First-principles data

aluminum at the [1-10] tilt Σ11 (113) symmetric coincidence-site-lattice grain boundary in FCC Ir, substitutional at an Ir site 2.3 Å from the GB plane, one solute per 0.86 nm² by r2SCAN (remark: this method missed its lab check) => segregation energy ΔE_seg from a bulk Ir substitutional site (negative if bound) 0.06 eV
F at the coincidence boundary between Ir (111) and TiN (001), interfacial solute density of one atom per 1.02 nm², 16:11 surface cells in coincidence at 4.3°, TiN side strained by 3.6% and 0.3% by PBEsol (remark: not checked against measurements; an idealized interface, with no sites tried inside the TiN) => E_seg,min (from a bulk Ir substitutional site, negative if bound) -2.61 eV